DFT results

Calculations on Ga4 Sb2 Se1 Sn1 in I-42m, tetragonal with r2SCAN+rVV10 yield a calculated band gap of 0.3 eV.

With r2SCAN+rVV10, we obtain for the Li-Pd-Sn compound Li4Pd2Sn in P1, triclinic a volume of 15 Å³/atom.

With r2SCAN meta-GGA, we obtain for Rh3Ir in Pm-3m a formation energy of 0.0 eV/atom.

With DD-r2SCANH, we obtain for H1 O1 Sc1 in R-3m, rhombohedral an excess of the least direct gap over the band gap by DD-r2SCANH of 0.77 eV.

With r2SCAN meta-GGA, we obtain for the thulium copper molybdenum oxide TmCuMo2O8 in P2/c, monoclinic a density of 6.47 g/cm³ and an energy above competing phases of 12 meV/atom.

With r2SCANh, we obtain for the magnesium beryllium tungsten oxide Mg15BeW8O40 in Cm, monoclinic a calculated band gap of 3.7 eV.

With r2SCAN meta-GGA, we obtain for the cobalt aluminum silicide Co3Al3Si in R-3m, rhombohedral a bulk modulus of 173 GPa.

With r2SCAN meta-GGA, we obtain for S1 Se2 Zr2 in C2/m, monoclinic a calculated band gap of 0.0 eV.

With r2SCAN meta-GGA, we obtain for the magnesium mercury telluride MgHg2Te3 in Cc, monoclinic a formation energy of -0.5 eV/atom.

Calculations on Ag1 Cu1 Ga1 In1 Te4 in I-4, tetragonal with HSE06 hybrid DFT yield a net magnetic moment of 0.0 μB/atom.

With r2SCAN meta-GGA, we obtain for the (120) surface of Pd4GaSi in Pmc21 a work function of 4.7 eV.

Calculations on Cu2 S2 Sn1 Te1 in Cmc2_1, orthorhombic with the study of doping limits (r2SCAN, against HSE06's band edges) yield a p-type doping limit above the valence-band top of -0.66 eV.